{"formula": "Al4Sb3P", "sg": "P-43m", "case": "Te substituting for Sb, 1 in 12", "xc": "PBEsol+D3(BJ)", "calculated max. energy gap near EF [eV]": 0.758, "calculated HOMO-LUMO energy gap ΔEHL [eV]": 0.000}
{"formula": "Hf5C4N", "sg": "R-3m", "case": "neutral C interstitial, 30-atom cell, from the pure elements", "xc": "MACE-MPA-0 (machine-learned potential)", "energy of formation [eV]": 3.97}
{"formula": "TiCo6Ge6", "sg": "P6/mmm", "xc": "PET-OMat-S (machine-learned potential)", "formation energy [eV atom⁻¹]": -0.29}
{"formula": "Rb2B2SeS5", "sg": "P21", "xc": "PET-MAD-S 1.6+D3(BJ) (machine-learned potential)", "formation energy [eV atom⁻¹]": -0.91}
{"formula": "KMgBi(1 0 0) surface", "sg": "P4/nmm", "case": "4.9 Å film", "xc": "DFT (PBE)", "VBM depth below vacuum [eV]": 3.06}
{"formula": "CaGa2(11-20) surface", "sg": "P63/mmc", "case": "9.0 Å film", "xc": "revPBE", "remark": "doubtful: it includes the strain energy of another functional's geometry", "surface energy [J m⁻²]": 0.91}
{"formula": "WMo2S6", "sg": "Cm", "case": "sheet, 2 layers", "xc": "PBE+D3(BJ)", "cleavage energy Ecl [J m⁻²]": 0.56}
{"formula": "TiVO4", "sg": "Pmn21", "xc": "HSE06+D3(BJ)-ATM", "magnetic moment [μ_B/atom]": 0.17}
{"formula": "Sn3GeO8", "sg": "Pmmm", "case": "N substituting for O (site 3 of 4), 1 in 16", "xc": "DFT (PBEsol)", "net spin magnetic moment per cell [μB]": 1, "max. atomic spin moment ms [μB]": 0.563}
{"formula": "CoAgCu2(1 1 0) surface", "sg": "P4/mmm", "case": "5.7 Å film", "xc": "EAM (force field)", "surface energy [J m⁻²]": 1.39}
{"formula": "AgCu(0 0 1) surface", "sg": "C2/m", "case": "12.9 Å film", "xc": "MACE-MPA-0 (machine-learned potential)", "surface energy [J m⁻²]": 0.89}
{"formula": "Sn2Ge6TeSSe6", "sg": "Cm", "xc": "optB86b-vdW", "remark": "doubtful: it includes the strain energy of another functional's geometry", "ΔH_mix relative to SnGe3SSe3 (Pm) and SnGe3TeSe3 (Pm) [meV/atom]": 6.966}
{"formula": "PdNi3Ge2Si2", "sg": "Pm", "xc": "DFT (r2SCAN)", "electronic density of states near the Fermi level (within about 0.4 eV) [states/eV per atom]": 0.283}
{"formula": "Zr2CoNiIn", "sg": "Cmmm", "xc": "DFT-LDA", "electronic density of states near the Fermi level (within about 0.4 eV) [states/eV per atom]": 0.707}
{"formula": "TaMoS4", "sg": "C2/m", "case": "sheet, 1 layer", "xc": "r²SCAN+D3(BJ)", "electronic density of states near the Fermi level (within about 0.2 eV) [states/eV per atom]": 0.397}
{"formula": "W4MoC5", "sg": "Cm", "case": "neutral C monovacancy (site 4 of 5), 30-atom cell", "xc": "vdW-DF-C09", "electronic density of states near the Fermi level (within about 0.4 eV) [states/eV per atom]": 0.251}
{"formula": "alpha′-Ag3In", "sg": "Pm-3m", "case": "(111) surface, 4.9 Å film", "xc": "PBE+D3(BJ)", "calculated energy gap [eV]": 0.00}
{"formula": "ScTaC2", "sg": "R-3m", "case": "neutral B in an interstitial position, 28-atom cell", "xc": "DFT (r2SCAN)", "electronic density of states near the Fermi level (within about 0.4 eV) [states/eV per atom]": 0.180}
{"formula": "Mg2Sn2As3(11-20) surface", "sg": "R3m", "case": "8.1 Å film", "xc": "DFT (PBE)", "average distance from each atom to its closest neighbor [Å]": 2.654, "distance between the top and bottom atomic planes of the slab [Å]": 7.553, "shortest interatomic distance d_min [Å]": 2.542}
{"formula": "Cu2InGaO4", "sg": "P-3m1", "case": "neutral Li in an interstitial position, 32-atom cell", "xc": "DFT (PBE)", "calculated max. energy gap near EF [eV]": 0.220, "calculated HOMO-LUMO energy gap ΔEHL [eV]": 0.000}
{"formula": "InAl3N4", "sg": "P3m1", "xc": "DFT (PBE)", "calculated max. energy gap near EF [eV]": 1.338, "calculated HOMO-LUMO energy gap ΔEHL [eV]": 1.338}
{"formula": "chalcopyrite CuGaS2(1 1 0) surface", "sg": "I-42d", "case": "5.7 Å film", "xc": "PET-MAD-S 1.6 (machine-learned potential)", "surface energy [J m⁻²]": 0.55}
{"formula": "Sc3In2GaN6", "sg": "C2/m", "case": "(010) surface, 14.4 Å film", "xc": "DFT (r2SCAN)", "conduction band minimum below the vacuum level [eV]": 3.21}
{"formula": "In12P6As3Bi2Sb", "sg": "P1", "xc": "hybrid DFT (HSE06)", "remark": "doubtful: the gap is so narrow that the bands may be crossed or inverted", "calculated energy gap [eV]": 0.04}
{"formula": "hcp Pd", "sg": "P63/mmc", "case": "neutral Pd vacancy, 36-atom cell, from the pure elements", "xc": "DFT (PBEsol)", "energy of formation [eV]": 1.35, "lab value": "Pd (fcc, Fm-3m): vacancy formation energy 1.85 eV"}
{"formula": "MgCd4Se3Te2(11-20) surface", "sg": "R3m", "case": "6.6 Å film", "xc": "WC", "remark": "doubtful: it includes the strain energy of another functional's geometry", "surface energy [J m⁻²]": 0.37}
{"formula": "B1 ZnO", "xc": "PW91", "calculated energy gap [eV]": 0.76, "lab value": "ZnO (phase not stated): band gap 3.2 eV (probably optical gap)"}
{"formula": "Cd2SSe(11-20) surface", "sg": "P3m1", "case": "8.6 Å film", "xc": "DFT (PBE)", "VBM depth below vacuum [eV]": 5.97}
{"formula": "sellaite (MgF2)", "case": "(1 0 0) facet, 11.7 Å film", "xc": "DFT (PBEsol)", "conduction band minimum below the vacuum level [eV]": 3.21}
{"formula": "In5GaSe6", "sg": "Cm", "case": "sheet, 2 layers", "xc": "HSE06@PBE", "remark": "doubtful", "VBM depth below vacuum [eV]": 6.04}
{"formula": "CoNi3Si8", "sg": "P4/mmm", "case": "Mn substituting for Ni (site 2 of 2), 1 in 12", "xc": "r²SCAN+rVV10", "remark": "doubtful: it includes the strain energy of another functional's geometry", "substitution energy E_sub [eV]": 0.31}
{"formula": "Al6SbP2As3", "sg": "P31m", "case": "(10-10) surface, 18.1 Å film", "xc": "PW91", "VBM depth below vacuum [eV]": 5.33}